Task: estimate the transition-state theory on HSE06-D3(BJ)//r2SCAN+rVV10 result for the reaction O-H* + (O)2Si(SiCl3)Cl* → (O)3Si(SiCl3)* + HCl (later ligand exchange; following O-H* + Si2Cl6 → O-Si(SiCl3)Cl2* + HCl and then O-H* + O-Si(SiCl3)Cl2* → (O)2Si(SiCl3)Cl* + HCl; the grafted Si is bonded to two O of the surface; SiCl3 = trichlorosilyl) on amorphous SiO2 surface bearing 4.1 OH groups per nm² (1.45 nm² simulation cell) (remark: r2SCAN+rVV10 missed its lab check on barriers; may be largely strain; one patch of a glass that a learned potential made).
Answer: log10 k (k in s⁻¹) at 100 °C -26.8, log10 k (k in s⁻¹) at 200 °C -18.5, log10 k (k in s⁻¹) at 300 °C -13.2 and log10 k (k in s⁻¹) at 400 °C -9.4

Q: What does transition-state theory on RPBE//r2SCAN+rVV10 give for the reaction SiH3* + H* → SiH2* + H2(g) (elimination from an adsorbed fragment; the group's H leaves with the other site's H, and its Si atom bonds to that site) at neighbouring atoms of two dimers in one row (Si-SiH3 and Si-H) on otherwise H-covered Si(001)-2×1 (2.36 nm² cell) (remark: not checked against measurements)?
A: The log10 k (k in s⁻¹) at 400 °C is -9.4, the log10 k (k in s⁻¹) at 600 °C is -4.3, the log10 k (k in s⁻¹) at 800 °C is -1.1 and the log10 k (k in s⁻¹) at 1000 °C is 1.1.

Task: estimate the transition-state theory on r2SCAN+rVV10 result for the reaction Si-H* + Zr(NMe2)4 → Si-Zr(NMe2)3* + HNMe2 (ligand exchange on a hydrogen-ended surface) on Si0.5Ge0.5(100)-(2×1), with one H on each dimer atom (1.22 nm² cell) (remark: not checked against measurements; a lower path may exist; one random arrangement of the alloy).
Answer: common logarithm of the rate constant in s⁻¹ for the adsorbed reactant to cross the barrier at 100 °C 6.6, common logarithm of the rate constant in s⁻¹ for the adsorbed reactant to cross the barrier at 200 °C 7.9, common logarithm of the rate constant in s⁻¹ for the adsorbed reactant to cross the barrier at 300 °C 8.8 and common logarithm of the rate constant in s⁻¹ for the adsorbed reactant to cross the barrier at 400 °C 9.4